We ran linear response in PBEsol, with spin-orbit coupling on Pb3In (space group Pm-3m) and found that its EPC constant λ calculated with SOC is 2.01.